Al2GeS [I-42d], gap: HSE06, wavelength: 589, thickness: 500; r²SCAN with independent particles and HSE06's gap, at long wavelengths; long-wave refractive index by independent particles 2.946; long-wave birefringence by independent particles 0.066
CuHg2InSe4 [I-42m]; DFT-HSE06; computed band gap 0.29 eV
Li₂Pt₂Sn [No. 164]; r²SCAN+rVV10; bulk modulus 78 GPa
O₃ScTi [No. 148]; r²SCAN+U; formation energy -3.51 eV/atom
Hg2Sn2Sb3P [C2]; Boltzmann equation in r²SCAN+rVV10; share of the lattice thermal conductivity that is tunnelling between modes at 300 K by the Boltzmann equation in r2SCAN 7.62 %; mean width of the phonons, as a share of their frequency, in r2SCAN with dispersion forces at 300 K 3.1 %
magnesium hafnate [No. 148], element: O; harmonic phonons in HSE06 (as a correction to r²SCAN's); lowest optical phonon at Γ (negative if imaginary) by HSE06 131 cm⁻¹; highest phonon at Γ without the LO shift by HSE06 676 cm⁻¹; lowest phonon among the waves that double the cell (negative if imaginary) by HSE06 78 cm⁻¹; most imaginary phonon (negative, or 0 if there is none) by HSE06 0 cm⁻¹; top of the phonon spectrum by HSE06 715 cm⁻¹; mean phonon frequency by HSE06 364 cm⁻¹
K₂N₂Si [No. 72]; DFT-r2SCAN; magnetic moment 0.00 μB/atom
BaGeO₆Te [No. 149], gap: G0W0; the Bethe-Salpeter equation (on r²SCAN's bands); binding energy of the lowest singlet exciton by the Bethe-Salpeter equation 0.978 eV; height of the first bright exciton above the lowest singlet 415 meV; separation of the lowest singlet from the first that isn't dark 0.000 meV; height of the lowest singlet exciton above the lowest triplet 294.2 meV
Ge₂MnTe₄ [No. 166]; DFT-r2SCAN; magnetic moment 0.00 μB/atom
MnO₆SeSr [No. 149]; r²SCAN+U, with HSE06's ε∞; highest vibration at Γ, with the longitudinal shift 746 cm⁻¹; static birefringence 0.89
Rb3SbSe4 [Pnma]; r²SCAN+rVV10; formation energy -1.03 eV/atom
ScHf5Si4 [Amm2]; phonons alone in r²SCAN, at 300 K; mean free path of electrons at 300 K in r2SCAN 3.5 nm
orthorhombic platinum monosilicide [No. 62], (101) surface; DFT-r2SCAN; work function 5.05 eV [observed: PtSi (Pnma): work function 5.4 eV (approximate mid-value of reported values)]
layered perovskite praseodymium dititanate; DFT-r2SCAN; density 5.87 g/cm³; energy above competing phases -33 meV/atom
Co₄Ga₃Ti [No. 166]; DFT-r2SCAN; computed band gap 0.00 eV
ordered MgTe₀.₅Se₀.₅ [No. 115]; DFT-r2SCAN; shear modulus 15 GPa; Young's modulus 41 GPa